DFT results

LiRhCo2C in P4/mmm by PBEsol+DMFT → largest lasting moment of a d shell in the paramagnet 0.798 μB, largest instantaneous moment of a d shell 1.552 μB, mass enhancement of the quasiparticles 2.666